First-principles data

Y<sub>2</sub>(CN<sub>2</sub>)<sub>3</sub> (R-3c) / hybrid DFT (HSE06) / theoretical band gap 5.25 eV
lithium rhenium oxide (LiReO<sub>4</sub>) (Cmcm) / hybrid DFT (HSE06) / theoretical band gap 5.54 eV
niobium copper lead oxide (Nb<sub>9</sub>Cu<sub>6</sub>Pb<sub>6</sub>O) (Immm) / r2SCAN+U / theoretical band gap 0.00 eV
Si5O4Se6 (P42/m) / hybrid DFT (HSE06) / theoretical band gap 3.86 eV
In2SeS2 (Cm) / hybrid DFT (HSE06) / theoretical band gap 1.43 eV
Cu<sub>3</sub>Cd<sub>2</sub>Zn<sub>2</sub>Al<sub>3</sub>Te<sub>8</sub>Se<sub>2</sub> (P1) / DD-r2SCANH with spin-orbit coupling / theoretical band gap 1.96 eV
Na<sub>7</sub>GdBe<sub>8</sub>GaO<sub>4</sub>(AsO<sub>4</sub>)<sub>7</sub> (C2) / DFT (r2SCAN) / theoretical band gap 4.02 eV
Y7H2O7F5 (P-1) / hybrid DFT (HSE06) / theoretical band gap 5.09 eV
intermetallic Ir<sub>9</sub>HgSn<sub>8</sub>Bi<sub>2</sub> (R-3m) / DFT (r2SCAN) / theoretical band gap 0.00 eV
samarium protactinium oxide (SmPaO<sub>4</sub>) (I4<sub>1</sub>/amd) / hybrid DFT (HSE06) (remark: 4f levels left out) / theoretical band gap 4.43 eV
intermetallic La<sub>4</sub>Ni<sub>3</sub>IrAl<sub>4</sub> (Pm) / r2SCAN+rVV10 / theoretical band gap 0.00 eV
vanadium oxide (V<sub>5</sub>O<sub>9</sub>) (C2/m) / DFT (r2SCAN) / theoretical band gap 0.13 eV; vs experimental value: V5O9 (phase not stated): band gap = 0.2 eV (insulating phase, below metal-insulator transition)